Computed values

compound; case; functional; remark; initial-state gallium 1s core-electron binding energy minus its mean value in the film without defects [eV]; change in the atom's initial-state Ga 1s binding energy on introducing the defect [eV]
amorphous InGaZnO4 quenched at 3 K/ps; "Ga atom (bonded to 4 O; 3.52 Å from the defect) at interstitial H (charge -1; as H on metal; nearest metals Ga at 1.6 Å, In at 2.1 Å, Zn at 2.6 Å, Zn at 3.2 Å and Zn at 3.3 Å)"; DFT-r2SCAN; "not checked against measurements; a learned potential made the glass; usually not the lowest form at this charge; includes a lasting rearrangement of the glass; without the cell's charged background, about 0.2 eV higher per unit of positive charge; with the core hole its sign may differ"; -0.52; -0.08
amorphous In-Ga-Zn oxide (In:Ga:Zn = 2:2:1); "Ga atom (bonded to 5 O; 3.48 Å from the defect) at interstitial H (charge -1; as a hydroxyl; nearest metals Ga at 2.4 Å, Zn at 2.6 Å, Zn at 2.6 Å, In at 2.8 Å and Ga at 2.9 Å)"; DFT-r2SCAN; "not checked against measurements; a learned potential made the glass; it may ionize in a larger cell; metals trap two of the electrons, and in HSE06 such forms are almost never as stable as charge +1; without the cell's charged background, about 0.2 eV higher per unit of positive charge; with the core hole its sign may differ"; -0.40; -0.04
amorphous-phase Ga2O3; "Ga atom (bonded to 5 O; 3.94 Å from the defect) at interstitial H (charge -1; as a hydroxyl; nearest metals Ga at 2.5 Å, Ga at 2.6 Å, Ga at 2.6 Å, Ga at 2.7 Å and Ga at 3.0 Å)"; DFT-r2SCAN; "not checked against measurements; a learned potential made the glass; metals trap two of the electrons, and in HSE06 such forms are almost never as stable as charge +1; without the cell's charged background, about 0.2 eV higher per unit of positive charge; with the core hole its sign may differ"; -0.10; -0.07
amorphous In-Ga-Zn oxide (In:Ga:Zn = 1:1:2); "Ga atom (neighbours O at 1.82, 1.83, 1.85 and 1.91 Å; nearest metal Ga at 2.91 Å; 2.4 Å from the defect) at interstitial H (charge +1; as a hydroxyl; nearest metals Ga at 2.4 Å, Ga at 2.6 Å, In at 2.8 Å, Zn at 3.1 Å and In at 3.3 Å)"; DFT-r2SCAN; "not checked against measurements; a learned potential made the glass; without the cell's charged background, about 0.2 eV higher per unit of positive charge; with the core hole its sign may differ"; 0.25; 0.43
a-InGaZnO (In:Ga:Zn = 2:1:3); "Ga atom (bonded to 5 O; 3.98 Å from the defect) at an O vacancy (charge 0; the missing O was bonded to 2 In and 2 Zn; nearest metals Zn at 1.6 Å, In at 1.7 Å, In at 2.4 Å, Zn at 2.4 Å and Zn at 3.7 Å)"; DFT-r2SCAN; "not checked against measurements; a learned potential made the glass; with the core hole its sign may differ"; -0.08; -0.12
amorphous gallium-zinc oxide (1:5 Ga:Zn); "Ga atom (bonded to 4 O; 3.74 Å from the defect) at an O vacancy (charge +2; the missing O was bonded to 1 Ga and 3 Zn; nearest metals Zn at 2.1 Å, Zn at 2.2 Å, Zn at 2.3 Å, Ga at 2.4 Å and Zn at 3.5 Å)"; DFT-r2SCAN; "not checked against measurements; a learned potential made the glass; includes a lasting rearrangement of the glass; without the cell's charged background, about 0.2 eV higher per unit of positive charge; with the core hole its sign may differ"; 0.38; 0.05
a-InGaZnO (In:Ga:Zn = 2:3:1); "Ga atom (bonded to 5 O; to 4 O without the defect; 3.64 Å from the defect) at an O vacancy holding one H (charge +1; as H on metal; the missing O was bonded to 1 In, 2 Ga and 1 Zn; nearest metals Ga at 2.0 Å, Ga at 2.2 Å, Zn at 2.2 Å, In at 2.6 Å and Ga at 2.9 Å)"; DFT-r2SCAN; "not checked against measurements; a learned potential made the glass; includes a lasting rearrangement of the glass; without the cell's charged background, about 0.2 eV higher per unit of positive charge; with the core hole its sign may differ"; 0.05; -0.27
a-InGaZnO (In:Ga:Zn = 2:1:2); "Ga atom (neighbours O at 1.84, 1.87 and 1.87 Å; H at 1.57 Å; nearest metal In at 3.01 Å; 1.57 Å from the defect) at an O vacancy holding one H (charge +1; as H on metal; the missing O was bonded to 2 Ga and 1 Zn; nearest metals Ga at 1.8 Å, Zn at 2.1 Å, Ga at 2.3 Å, Zn at 2.9 Å and In at 3.2 Å)"; DFT-r2SCAN; "not checked against measurements; a learned potential made the glass; without the cell's charged background, about 0.2 eV higher per unit of positive charge; with the core hole its sign may differ"; 0.29; 0.11